{"compound": "CuZnS2", "space_group": "P-4m2", "system": "(118) surface", "method": "DFT (r2SCAN)", "surface energy [J/m²]": 0.6}
{"compound": "KYb3Si5", "space_group": "Cmcm", "method": "r2SCAN+rVV10", "heat of formation [eV atom⁻¹]": -0.5}
{"compound": "BeGaAsI", "space_group": "P-3m1", "method": "HSE06+D3", "calculated direct gap Eg^dir [eV]": 1.68, "density [g/cm^3]": 4.92, "energy relative to the most stable decomposition products [meV per atom]": 185}
{"compound": "Tl2AlTeI3", "space_group": "P21", "method": "r2SCAN+rVV10", "net spin moment [Bohr magnetons per atom]": 0.0}
{"compound": "CdB2O4", "space_group": "P63", "method": "r2SCAN with spin-orbit coupling", "r²SCAN spin-splitting energy ΔE at the VBM [meV]": 8, "CBM spin splitting (r2SCAN) [meV]": 0.000, "CBM Rashba splitting parameter calculated with r²SCAN [eV Å]": 0.00, "valence-band-edge valley splitting calculated with r²SCAN [meV]": 0.000}
{"compound": "Rb2Zn3O4", "space_group": "Ibam", "method": "hybrid DFT (HSE06)", "calculated band gap Eg [eV]": 3.5}
{"compound": "threefold-coordinated F adjacent to Al in polar HfO2 at Δμ(O) = −2.8 eV", "method": "VASP (PBEsol, Makov-Payne)", "remark": "Fermi level 2 eV below the conduction edge", "formation energy [eV]": 0.438}
{"compound": "(0001)-oriented TiS2 surface", "space_group": "P-3m1", "method": "DFT (PBE)", "surface energy [J/m²]": 0.0}
{"compound": "1000 °C-grown CdTe + 40% ZnTe alloy (anion share 1, Li dopant at 10^18 atoms/cm³)", "method": "Our DFT code (r2SCAN)", "remark": "in holes, at the solubility limit", "log10 of the doping limit in cm⁻³": 20.48}
{"compound": "fluorite-type NbH2", "space_group": "Fm-3m", "lab value": "cohesive energy = 4.13 eV per atom", "method": "DFT (PBE)", "density [g/cm^3]": 6.65, "energy relative to the most stable decomposition products [meV per atom]": -133, "cohesive energy Ec [eV atom⁻¹]": 4.09, "density of states at the Fermi level [per eV per atom]": 0.33}
{"compound": "Sn2P2Se6", "space_group": "Pc", "method": "r2SCAN+rVV10", "shallow-acceptor binding energy (hydrogenic effective-mass model) [meV]": 23.69, "acceptor Bohr radius [Å]": 10.3, "hydrogenic donor binding energy [meV]": 16.90, "aB* of a hydrogen-like donor [Å]": 15.1, "static permittivity εs in the screened Coulomb potential of a point charge": 27.8}
{"compound": "YRh2Sb", "space_group": "Fm-3m", "method": "DFT (r2SCAN)", "density [g/cm^3]": 9.55, "cohesive energy Ec [eV atom⁻¹]": 5.13, "density of states at the Fermi level [per eV per atom]": 0.93}
{"compound": "(100)-oriented A15 Mo3Al surface", "space_group": "Pm-3n", "method": "DFT (r2SCAN)", "surface energy [J/m²]": 3.0}
{"compound": "ThAsSe", "space_group": "P4/nmm", "method": "DFT (r2SCAN)", "weighted surface energy of the Wulff shape [J/m²]": 0.63, "area fraction of the dominant facet family in the Wulff shape [%]": 45, "Wulff shape flatness": 1.73, "elongation of the equilibrium crystal shape": 1, "formation energy of a 5 nm nanoparticle [eV atom⁻¹]": -1.505}
{"compound": "ZrSnBr6", "space_group": "R-3", "system": "start: r²SCAN", "method": "G₀W₀@r2SCAN", "smallest direct quasiparticle gap from G0W0 on top of r2SCAN [eV]": 3.19, "ΔEg (direct minus fundamental, G0W0 from r²SCAN) [eV]": 0.20}
{"compound": "ZrPd8", "space_group": "I4/mmm", "method": "DFT (r2SCAN)", "heat of formation [eV atom⁻¹]": -0.4}
{"compound": "SrSiO3", "space_group": "Pm-3m", "method": "hybrid DFT (HSE06)", "calculated band gap Eg [eV]": 4.7}
{"compound": "ScRh3C", "space_group": "Pm-3m", "method": "DFT (r2SCAN)", "net spin moment [Bohr magnetons per atom]": 0.0}
{"compound": "LiSO3Cl", "space_group": "C2/m", "method": "r2SCAN+rVV10", "density [g/cm^3]": 2.12, "energy relative to the most stable decomposition products [meV per atom]": -16, "cohesive energy Ec [eV atom⁻¹]": 4.02}
{"compound": "(001)-oriented BaOs2Si2 surface", "space_group": "I4/mmm", "method": "DFT (r2SCAN)", "surface energy [J/m²]": 0.9}
{"compound": "GaSe (dopant: Zn, doping density: 10^17.5/cm³, growth: 900 °C at anion share 1)", "method": "HSE06 defect energies in mass action", "remark": "in holes, at the solubility limit", "log10 of the doping limit in cm⁻³": 16.14}
{"compound": "U2RhGa8", "space_group": "P4/mmm", "method": "DFT (r2SCAN)", "net spin moment [Bohr magnetons per atom]": 0.0}
{"compound": "Nb4N5", "space_group": "I4/m", "method": "DFT (r2SCAN)", "density [g/cm^3]": 7.24, "energy relative to the most stable decomposition products [meV per atom]": 26, "cohesive energy Ec [eV atom⁻¹]": 6.75, "density of states at the Fermi level [per eV per atom]": 0.20}
{"compound": "TlLuTe2", "space_group": "P-3m1", "method": "r2SCAN+rVV10", "net spin moment [Bohr magnetons per atom]": 0.0}